First-principles data

- GaK$_{2}$NaP$_{2}$ (Ibam, orthorhombic), ε_[010] = +1.5%, uniaxial: PBE (remark: doubtful) orientationally averaged effective hole mass (harmonic average) 0.513 m₀